{"compound": "monoclinic YScC3N6", "space_group": "Cm", "method": "PBEsol", "average volume per atom [A^3/atom]": 11.6}
{"compound": "PbZrSi2O7", "space_group": "C2", "method": "PBEsol", "remark": "doubtful", "direction-averaged hole mass mh (harmonic mean) [m0]": 1.888}
{"compound": "Li2GeTe3", "space_group": "Cm", "system": "Cm order", "method": "r2SCAN", "remark": "doubtful", "me* [m0]": 0.20}
{"compound": "hexagonal Hf4CdGaN2", "space_group": "P-6m2", "method": "PBEsol", "formation enthalpy [eV per atom]": -1.16}